Computed values

Compound; Space group; Case; Theory; Remark; Result
V0.5Cr1.5WO6; P42/mnm; random alloy; r2SCAN+U; -; "site-averaged size of the atomic-sphere spin moment on chromium 2.41 Bohr magnetons; site-averaged size of the atomic-sphere spin moment on vanadium 1.49 Bohr magnetons"
V3Si0.75Ga0.25; Pm-3n; random alloy; r2SCAN; -; site-averaged size of the atomic-sphere spin moment on vanadium 0.36 Bohr magnetons
BaMo0.75Nb0.25O3; P4/mmm; random alloy; r2SCAN+U; -; site-averaged size of the atomic-sphere spin moment on molybdenum 1.20 Bohr magnetons
GdTi0.75Ga0.25O3; Pnma; random alloy; r2SCAN+U; -; "site-averaged size of the atomic-sphere spin moment on gadolinium 6.84 Bohr magnetons; site-averaged size of the atomic-sphere spin moment on titanium 0.66 Bohr magnetons"
V₀.₅Cr₀.₅Si₂; P6₂22; random alloy; r2SCAN; -; "site-averaged size of the atomic-sphere spin moment on chromium 0.27 Bohr magnetons; site-averaged size of the atomic-sphere spin moment on vanadium 0.22 Bohr magnetons"
Ta2V0.667Ni0.333O6; P42/mnm; random alloy; r2SCAN+U; -; "site-averaged size of the atomic-sphere spin moment on nickel 1.72 Bohr magnetons; site-averaged size of the atomic-sphere spin moment on vanadium 2.14 Bohr magnetons"
Zr₀.₉₅₂Mo₀.₀₄₈S₂; P-3m1; random alloy; r2SCAN+rVV10; -; site-averaged size of the atomic-sphere spin moment on molybdenum 1.26 Bohr magnetons
MnCoSi₀.₂₅Ge₀.₇₅; Pnma; random alloy; r2SCAN; -; "site-averaged size of the atomic-sphere spin moment on manganese 3.49 Bohr magnetons; site-averaged size of the atomic-sphere spin moment on cobalt 0.77 Bohr magnetons; site-averaged size of the atomic-sphere spin moment on germanium 0.09 Bohr magnetons; site-averaged size of the atomic-sphere spin moment on silicon 0.11 Bohr magnetons"
Ti₀.₇Mn₂.₃AlC; Pm-3m; random alloy; r2SCAN; -; "site-averaged size of the atomic-sphere spin moment on manganese 2.87 Bohr magnetons; site-averaged size of the atomic-sphere spin moment on titanium 0.13 Bohr magnetons; site-averaged size of the atomic-sphere spin moment on aluminum 0.05 Bohr magnetons; site-averaged size of the atomic-sphere spin moment on carbon 0.07 Bohr magnetons"
Ga₁.₈₃₃Gd₀.₁₆₇O₃; C2/m; random alloy; r2SCAN; -; site-averaged size of the atomic-sphere spin moment on gadolinium 6.79 Bohr magnetons
LuNi₀.₅Cr₀.₅O₃; Pnma; random alloy; r2SCAN+U; -; "site-averaged size of the atomic-sphere spin moment on chromium 2.20 Bohr magnetons; site-averaged size of the atomic-sphere spin moment on nickel 1.37 Bohr magnetons"
Ta₂V₀.₇₅Co₀.₂₅O₆; P4₂/mnm; random alloy; r2SCAN+U; -; "site-averaged size of the atomic-sphere spin moment on vanadium 2.14 Bohr magnetons; site-averaged size of the atomic-sphere spin moment on cobalt 2.63 Bohr magnetons"
V₀.₂₅Mn₀.₇₅B₂; P6/mmm; random alloy; r2SCAN; -; "site-averaged size of the atomic-sphere spin moment on manganese 2.86 Bohr magnetons; site-averaged size of the atomic-sphere spin moment on vanadium 0.67 Bohr magnetons"
V₀.₇₅Zr₀.₂₅N; Fm-3m; random alloy; r2SCAN; -; site-averaged size of the atomic-sphere spin moment on vanadium 1.28 Bohr magnetons
Al₀.₇₅Mo₀.₂₅P; F-43m; random alloy; r2SCAN; -; site-averaged size of the atomic-sphere spin moment on molybdenum 0.75 Bohr magnetons
Ga0.875Fe0.125P; F-43m; random alloy; r2SCAN; HSE06's gap comes out narrower than the semilocal one, so one of them is wrong; site-averaged size of the atomic-sphere spin moment on iron 3.38 Bohr magnetons
Mn₀.₅Zn₀.₅Ni; Pm-3m; random alloy; r2SCAN; -; "site-averaged size of the atomic-sphere spin moment on manganese 3.67 Bohr magnetons; site-averaged size of the atomic-sphere spin moment on nickel 0.71 Bohr magnetons"
Sr2Cu0.75Pd0.25O3; Immm; random alloy; r2SCAN; -; site-averaged size of the atomic-sphere spin moment on copper 0.46 Bohr magnetons
V0.5Mn0.5O2; P42/mnm; random alloy; r2SCAN+U; -; "site-averaged size of the atomic-sphere spin moment on manganese 2.57 Bohr magnetons; site-averaged size of the atomic-sphere spin moment on vanadium 0.80 Bohr magnetons"
Lu0.5Bi1.5Ru2O7; Fd-3m; random alloy; r2SCAN; -; site-averaged size of the atomic-sphere spin moment on ruthenium 0.99 Bohr magnetons
Fe₀.₇₅In₁.₂₅O₃; R-3c; random alloy; r2SCAN+U; -; "site-averaged size of the atomic-sphere spin moment on iron 3.95 Bohr magnetons; site-averaged size of the atomic-sphere spin moment on oxygen 0.08 Bohr magnetons"
GdGa₀.₁₂₅Sc₀.₈₇₅O₃; Pnma; random alloy; r2SCAN; -; site-averaged size of the atomic-sphere spin moment on gadolinium 6.85 Bohr magnetons
Gd0.375Y0.625TaO4; C2/c; random alloy; r2SCAN; -; site-averaged size of the atomic-sphere spin moment on gadolinium 6.87 Bohr magnetons
Mo0.733Mn0.267B; Cmcm; random alloy; r2SCAN; -; site-averaged size of the atomic-sphere spin moment on manganese 2.85 Bohr magnetons